Relaxed structures from a DFT study of SiBrCH3 adsorbed on Mo/Si-terminated tetragonal MoSi2(110)

They can include metastable forms and reference structures, such as a clean host or a free molecule. Learned potentials proposed many of the starting structures, and made any amorphous part.

A slab (BrCH3Mo28Si57), relaxed in rev-vdW-DF2 with the first 42 atoms held:
90
Lattice="12.0174 0 0 -6.0044 10.4182 0 0 0 25" pbc="T T F"
Si 10.746 0.245 6
Mo 8.155 0.744 6
Si 5.564 1.243 6
Si 3.021 1.733 6
Mo 0.43 2.232 6
Si 9.857 2.732 6
Si 7.314 3.222 6
Mo 4.723 3.721 6
Si 2.132 4.22 6
Si -0.411 4.71 6
Mo -3.002 5.209 6
Si 6.424 5.708 6
Si 3.881 6.198 6
Mo 1.29 6.697 6
Si -1.301 7.197 6
Si -3.844 7.686 6
Mo 5.583 8.186 6
Si 2.992 8.685 6
Si 0.449 9.175 6
Mo -2.142 9.674 6
Si -4.733 10.173 6
Mo 0 0 8.274
Si 9.426 0.499 8.274
Si 6.884 0.989 8.274
Mo 4.293 1.488 8.274
Si 1.702 1.988 8.274
Si -0.841 2.477 8.274
Mo 8.585 2.977 8.274
Si 5.994 3.476 8.274
Si 3.451 3.966 8.274
Mo 0.86 4.465 8.274
Si -1.731 4.964 8.274
Si 7.744 5.454 8.274
Mo 5.153 5.953 8.274
Si 2.562 6.452 8.274
Si 0.019 6.942 8.274
Mo -2.572 7.441 8.274
Si 6.854 7.941 8.274
Si 4.312 8.431 8.274
Mo 1.721 8.93 8.274
Si -0.871 9.429 8.274
Si -3.413 9.919 8.274
Mo 8.146 0.738 10.519
Mo 0.432 2.239 10.5
Mo 4.723 3.711 10.499
Mo -2.997 5.206 10.509
Mo 1.291 6.704 10.518
Si -3.826 7.682 10.543
Si 2.97 8.69 10.547
Mo -2.144 9.681 10.51
Si 10.753 0.253 10.592
Si 5.563 1.248 10.564
Si 3.015 1.734 10.563
Si 9.861 2.729 10.559
Si 7.311 3.227 10.559
Si 2.138 4.218 10.558
Si -0.411 4.705 10.561
Si 6.422 5.702 10.6
Si 3.885 6.189 10.594
Si -1.286 7.192 10.55
Mo 5.584 8.185 10.596
Si 0.428 9.181 10.566
Si -4.734 10.179 10.602
Mo 4.294 1.513 12.711
Mo 8.586 2.971 12.705
Mo 0.865 4.447 12.702
Mo -2.524 7.431 12.694
Si 9.389 0.538 12.822
Si 6.898 1.027 12.803
Si 1.673 1.967 12.801
Si -0.819 2.459 12.804
Si 5.978 3.503 12.805
Si 3.478 3.982 12.8
Si -1.739 4.961 12.817
Si 7.799 5.444 12.836
Mo 5.148 5.954 12.784
Si 2.515 6.424 12.834
Si 0.049 6.902 12.821
Si 7.036 7.915 12.839
Si 4.154 8.474 12.802
Mo 1.683 8.939 12.778
Si -0.915 9.441 12.812
Mo 6.007 10.416 12.784
Si -3.356 9.92 12.861
Si 5.562 8.14 14.545
Br 1.943 8.926 15.363
C 5.65 8.158 16.426
H 4.805 7.586 16.834
H 6.593 7.699 16.755
H 5.597 9.189 16.799

A slab (BrCH3Mo28Si57), relaxed in rev-vdW-DF2 with the first 42 atoms held:
90
Lattice="12.0174 0 0 -6.0044 10.4182 0 0 0 25" pbc="T T F"
Si 10.746 0.245 6
Mo 8.155 0.744 6
Si 5.564 1.243 6
Si 3.021 1.733 6
Mo 0.43 2.232 6
Si 9.857 2.732 6
Si 7.314 3.222 6
Mo 4.723 3.721 6
Si 2.132 4.22 6
Si -0.411 4.71 6
Mo -3.002 5.209 6
Si 6.424 5.708 6
Si 3.881 6.198 6
Mo 1.29 6.697 6
Si -1.301 7.197 6
Si -3.844 7.686 6
Mo 5.583 8.186 6
Si 2.992 8.685 6
Si 0.449 9.175 6
Mo -2.142 9.674 6
Si -4.733 10.173 6
Mo 0 0 8.274
Si 9.426 0.499 8.274
Si 6.884 0.989 8.274
Mo 4.293 1.488 8.274
Si 1.702 1.988 8.274
Si -0.841 2.477 8.274
Mo 8.585 2.977 8.274
Si 5.994 3.476 8.274
Si 3.451 3.966 8.274
Mo 0.86 4.465 8.274
Si -1.731 4.964 8.274
Si 7.744 5.454 8.274
Mo 5.153 5.953 8.274
Si 2.562 6.452 8.274
Si 0.019 6.942 8.274
Mo -2.572 7.441 8.274
Si 6.854 7.941 8.274
Si 4.312 8.431 8.274
Mo 1.721 8.93 8.274
Si -0.871 9.429 8.274
Si -3.413 9.919 8.274
Mo 8.149 0.747 10.509
Mo 0.43 2.243 10.499
Mo 4.721 3.714 10.5
Mo -2.993 5.215 10.519
Mo 1.293 6.69 10.51
Si -3.821 7.682 10.547
Si 2.975 8.689 10.544
Mo -2.142 9.667 10.519
Si 10.748 0.251 10.6
Si 5.564 1.248 10.561
Si 3.014 1.736 10.558
Si 9.859 2.727 10.559
Si 7.309 3.224 10.559
Si 2.138 4.219 10.563
Si -0.41 4.705 10.564
Si 6.417 5.7 10.592
Si 3.883 6.192 10.602
Si -1.279 7.191 10.566
Mo 5.582 8.186 10.596
Si 0.435 9.179 10.55
Si -4.737 10.182 10.594
Mo 4.288 1.507 12.702
Mo 8.584 2.982 12.705
Mo 0.858 4.44 12.711
Mo 1.672 8.94 12.694
Si 9.371 0.51 12.836
Si 6.892 0.992 12.816
Si 1.674 1.972 12.8
Si -0.825 2.45 12.805
Si 5.972 3.494 12.804
Si 3.48 3.987 12.801
Si -1.745 4.927 12.804
Si 7.781 5.416 12.822
Mo 5.158 5.955 12.785
Si 0.064 6.93 12.812
Mo -2.535 7.432 12.778
Si 7.012 7.9 12.8
Si 4.13 8.459 12.839
Si -0.901 9.469 12.821
Si -3.367 9.948 12.834
Mo -5.999 10.416 12.784
Si 2.504 6.452 12.861
Si 5.604 8.22 14.544
Br -2.805 7.45 15.363
C 5.52 8.205 16.426
H 5.756 7.203 16.806
H 4.509 8.49 16.75
H 6.248 8.921 16.831

A slab (BrCH3Mo28Si57), relaxed in rev-vdW-DF2 with the first 42 atoms held:
90
Lattice="12.0174 0 0 -6.0044 10.4182 0 0 0 25" pbc="T T F"
Si 10.746 0.245 6
Mo 8.155 0.744 6
Si 5.564 1.243 6
Si 3.021 1.733 6
Mo 0.43 2.232 6
Si 9.857 2.732 6
Si 7.314 3.222 6
Mo 4.723 3.721 6
Si 2.132 4.22 6
Si -0.411 4.71 6
Mo -3.002 5.209 6
Si 6.424 5.708 6
Si 3.881 6.198 6
Mo 1.29 6.697 6
Si -1.301 7.197 6
Si -3.844 7.686 6
Mo 5.583 8.186 6
Si 2.992 8.685 6
Si 0.449 9.175 6
Mo -2.142 9.674 6
Si -4.733 10.173 6
Mo 0 0 8.274
Si 9.426 0.499 8.274
Si 6.884 0.989 8.274
Mo 4.293 1.488 8.274
Si 1.702 1.988 8.274
Si -0.841 2.477 8.274
Mo 8.585 2.977 8.274
Si 5.994 3.476 8.274
Si 3.451 3.966 8.274
Mo 0.86 4.465 8.274
Si -1.731 4.964 8.274
Si 7.744 5.454 8.274
Mo 5.153 5.953 8.274
Si 2.562 6.452 8.274
Si 0.019 6.942 8.274
Mo -2.572 7.441 8.274
Si 6.854 7.941 8.274
Si 4.312 8.431 8.274
Mo 1.721 8.93 8.274
Si -0.871 9.429 8.274
Si -3.413 9.919 8.274
Mo 8.155 0.742 10.52
Si 3.036 1.732 10.536
Mo 4.725 3.721 10.503
Mo -3.005 5.213 10.514
Mo 1.292 6.695 10.517
Mo 5.586 8.19 10.518
Mo -2.137 9.675 10.507
Si 10.742 0.236 10.587
Si 5.574 1.24 10.561
Mo 0.419 2.238 10.568
Si 9.841 2.746 10.559
Si 7.298 3.226 10.56
Si 2.141 4.226 10.566
Si -0.412 4.713 10.603
Si 6.427 5.708 10.564
Si 3.881 6.201 10.564
Si -1.294 7.194 10.568
Si -3.843 7.69 10.562
Si 2.996 8.681 10.57
Si 0.449 9.172 10.571
Si -4.731 10.166 10.582
Mo 4.304 1.491 12.701
Si 1.795 2.009 12.745
Mo 8.556 2.99 12.709
Mo 5.151 5.955 12.708
Mo -2.57 7.45 12.713
Mo 1.72 8.915 12.721
Si 6.908 0.991 12.832
Si -1.012 2.366 12.82
Si 5.954 3.477 12.818
Si 3.502 3.966 12.837
Mo 0.891 4.464 12.8
Si 7.765 5.459 12.823
Si 2.537 6.437 12.819
Si 0.039 6.937 12.839
Si 6.839 7.912 12.815
Si 4.352 8.426 12.818
Si -0.9 9.427 12.82
Si -3.369 9.909 12.808
Mo -5.969 10.395 12.782
Si 9.357 0.469 12.858
Si -1.766 4.984 12.85
Si -0.004 3.177 14.757
Br 0.464 0.785 15.416
H -1.501 4.599 16.12
C -0.979 3.648 16.306
H 10.311 2.873 16.583
H -0.28 3.798 17.143

A slab (BrCH3Mo28Si57), relaxed in rev-vdW-DF2 with the first 42 atoms held:
90
Lattice="12.0174 0 0 -6.0044 10.4182 0 0 0 25" pbc="T T F"
Si 10.746 0.245 6
Mo 8.155 0.744 6
Si 5.564 1.243 6
Si 3.021 1.733 6
Mo 0.43 2.232 6
Si 9.857 2.732 6
Si 7.314 3.222 6
Mo 4.723 3.721 6
Si 2.132 4.22 6
Si -0.411 4.71 6
Mo -3.002 5.209 6
Si 6.424 5.708 6
Si 3.881 6.198 6
Mo 1.29 6.697 6
Si -1.301 7.197 6
Si -3.844 7.686 6
Mo 5.583 8.186 6
Si 2.992 8.685 6
Si 0.449 9.175 6
Mo -2.142 9.674 6
Si -4.733 10.173 6
Mo 0 0 8.274
Si 9.426 0.499 8.274
Si 6.884 0.989 8.274
Mo 4.293 1.488 8.274
Si 1.702 1.988 8.274
Si -0.841 2.477 8.274
Mo 8.585 2.977 8.274
Si 5.994 3.476 8.274
Si 3.451 3.966 8.274
Mo 0.86 4.465 8.274
Si -1.731 4.964 8.274
Si 7.744 5.454 8.274
Mo 5.153 5.953 8.274
Si 2.562 6.452 8.274
Si 0.019 6.942 8.274
Mo -2.572 7.441 8.274
Si 6.854 7.941 8.274
Si 4.312 8.431 8.274
Mo 1.721 8.93 8.274
Si -0.871 9.429 8.274
Si -3.413 9.919 8.274
Mo 8.151 0.747 10.506
Mo 0.432 2.247 10.492
Mo 4.725 3.723 10.506
Mo 9.017 5.202 10.514
Mo 1.29 6.689 10.514
Si -3.826 7.685 10.541
Si 2.976 8.691 10.544
Mo -2.142 9.677 10.507
Si 10.747 0.256 10.595
Si 5.565 1.245 10.561
Si 3.016 1.735 10.556
Si 9.86 2.727 10.56
Si 7.31 3.222 10.559
Si 2.138 4.219 10.556
Si -0.413 4.704 10.566
Si 6.424 5.702 10.607
Si 3.886 6.196 10.615
Si -1.286 7.19 10.554
Mo 5.58 8.178 10.612
Si 0.432 9.178 10.553
Si -4.731 10.182 10.598
Mo 4.294 1.514 12.705
Mo 8.582 2.967 12.709
Mo 0.864 4.434 12.707
Mo -2.534 7.424 12.693
Mo 1.674 8.934 12.692
Mo 0.005 0.029 12.778
Si 9.374 0.504 12.838
Si 6.901 0.983 12.815
Si 1.681 1.969 12.789
Si -0.825 2.455 12.79
Si 5.971 3.452 12.788
Si 3.464 3.938 12.806
Si -1.742 4.951 12.821
Si 7.816 5.424 12.846
Si 2.476 6.448 12.844
Si 0.046 6.93 12.834
Si 7.015 7.864 12.824
Si 4.132 8.445 12.84
Si -0.911 9.433 12.825
Si -3.361 9.912 12.85
Mo 5.143 5.949 12.86
Si 5.65 8.465 14.535
Br 4.691 5.148 15.35
C 5.675 8.33 16.408
H 6.174 7.401 16.715
H 4.646 8.315 16.791
H 6.204 9.199 16.824

A slab (BrCH3Mo28Si57), relaxed in rev-vdW-DF2 with the first 42 atoms held:
90
Lattice="12.0174 0 0 -6.0044 10.4182 0 0 0 25" pbc="T T F"
Si 10.746 0.245 6
Mo 8.155 0.744 6
Si 5.564 1.243 6
Si 3.021 1.733 6
Mo 0.43 2.232 6
Si 9.857 2.732 6
Si 7.314 3.222 6
Mo 4.723 3.721 6
Si 2.132 4.22 6
Si -0.411 4.71 6
Mo -3.002 5.209 6
Si 6.424 5.708 6
Si 3.881 6.198 6
Mo 1.29 6.697 6
Si -1.301 7.197 6
Si -3.844 7.686 6
Mo 5.583 8.186 6
Si 2.992 8.685 6
Si 0.449 9.175 6
Mo -2.142 9.674 6
Si -4.733 10.173 6
Mo 0 0 8.274
Si 9.426 0.499 8.274
Si 6.884 0.989 8.274
Mo 4.293 1.488 8.274
Si 1.702 1.988 8.274
Si -0.841 2.477 8.274
Mo 8.585 2.977 8.274
Si 5.994 3.476 8.274
Si 3.451 3.966 8.274
Mo 0.86 4.465 8.274
Si -1.731 4.964 8.274
Si 7.744 5.454 8.274
Mo 5.153 5.953 8.274
Si 2.562 6.452 8.274
Si 0.019 6.942 8.274
Mo -2.572 7.441 8.274
Si 6.854 7.941 8.274
Si 4.312 8.431 8.274
Mo 1.721 8.93 8.274
Si -0.871 9.429 8.274
Si -3.413 9.919 8.274
Mo 8.155 0.742 10.52
Si 3.036 1.732 10.536
Mo 4.725 3.721 10.503
Mo -3.005 5.213 10.514
Mo 1.292 6.695 10.517
Mo 5.586 8.191 10.518
Mo -2.137 9.675 10.507
Si 10.742 0.236 10.587
Si 5.573 1.239 10.561
Mo 0.419 2.238 10.568
Si 9.841 2.745 10.559
Si 7.298 3.226 10.56
Si 2.141 4.225 10.565
Si -0.412 4.713 10.603
Si 6.427 5.708 10.564
Si 3.881 6.201 10.564
Si -1.294 7.194 10.568
Si -3.843 7.69 10.562
Si 2.996 8.681 10.57
Si 0.449 9.172 10.571
Si -4.731 10.166 10.582
Mo 4.304 1.491 12.701
Si 1.795 2.009 12.745
Mo 8.556 2.99 12.709
Mo 5.151 5.955 12.708
Mo -2.57 7.45 12.713
Mo 1.72 8.914 12.721
Si 6.908 0.991 12.831
Si -1.011 2.367 12.82
Si 5.954 3.477 12.819
Si 3.503 3.966 12.836
Mo 0.892 4.464 12.8
Si 7.765 5.459 12.823
Si 2.537 6.438 12.82
Si 0.039 6.936 12.839
Si 6.839 7.912 12.816
Si 4.352 8.426 12.818
Si -0.9 9.427 12.82
Si -3.369 9.909 12.808
Mo -5.969 10.396 12.782
Si 9.357 0.469 12.858
Si -1.766 4.984 12.851
Si -0.003 3.18 14.758
Br 0.461 0.786 15.415
H -1.462 4.619 16.143
C -0.971 3.649 16.311
H 10.296 2.89 16.57
H -0.27 3.758 17.154
